First-principles data

Formula & Symmetry & System & Functional & Remark & Result \\
\hline
tetragonal Y2HfIr3 & P4/mmm & Hf_Y[0], 24-atom supercell, referenced to the pure elements & r²SCAN+SOC & doubtful: it includes the strain energy of another functional's geometry & E_f 0.06 eV \\
monoclinic thallous carbonate (Tl2CO3) & C2/m & - & DFT (LDA) & - & calculated band-gap energy 2.75 eV \\
YCuP & - & film, in (11-20) orientation,, around 8 Å in thickness, indices relative to the ordered structure's axes, outermost Cu exchanged for Ag & hybrid DFT (HSE06) & - & calculated band-gap energy 0.00 eV \\
cubic HfCrFeAl & F-43m & Ni_Fe, 1/8 substitution & DFT-PBEsol & doubtful: the moment doesn't fit the electron count, so bands are partly filled on this k-mesh & M_tot per cell 23.48 Bohr magnetons; largest atomic spin magnetic moment 2.541 Bohr magnetons \\